{"formula": "Cu4GeHg2S4Se4Si", "sg": "P1", "xc": "PBEsol+D3(BJ)", "remark": "doubtful: it includes the strain energy of another functional's geometry", "energy of mixing from Cu2HgGeS2Se2 and Cu2HgSiS2Se2 in the C2 structure [meV/atom]": 1.453}